{"formula": "CaTiO3", "sg": "R3m", "xc": "GW (G0W0@PBE)", "calculated band gap [eV]": 4.07, "experiment": "CaTiO3 (Pnma): band gap = 3.6 eV (approximate)"}
{"formula": "Sb2 Se2 Te1", "sg": "R3m", "case": "(0001) in-plane biaxial strain of +1%", "xc": "hybrid DFT (HSE06)", "remark": "doubtful: the step to a band edge, which was taken from another method's bands, may not hold here", "calculated band gap [eV]": 0.21}
{"formula": "Se2 Sn3 Te1", "sg": "I4/mmm", "case": "(100) in-plane biaxial strain of -1%", "xc": "DFT (PBE)", "calculated band gap [eV]": 0.00}
{"formula": "Ni3 Pd4", "sg": "R-3m", "case": "+3% biaxial strain in (0001), no Poisson relaxation", "xc": "DFT (PBEsol)", "calculated band gap [eV]": 0.00}
{"formula": "C2 N2 Se2 Sr1", "sg": "C2/c", "xc": "HSE06@PBE", "calculated band gap [eV]": 4.34}
{"formula": "S4 Se2 Sn3", "sg": "P-3m1", "xc": "PBE+D3(BJ)", "calculated band gap [eV]": 0.80}
{"formula": "Hf1 S2 Se2 Ti1", "case": "sheet, both in-plane lattice constants changed by +3%", "xc": "DFT (PBE)", "calculated band gap [eV]": 0.37}
{"formula": "2H-SiGe", "xc": "GW (G0W0@PBE)", "calculated band gap [eV]": 0.91, "experiment": "Si0.5Ge0.5 (alloy, amorphous): optical gap = 1.43 eV (film, hydrogenated a-Si,Ge:H, about 50 at.% Ge, magnetron sputtered, Tauc plot)"}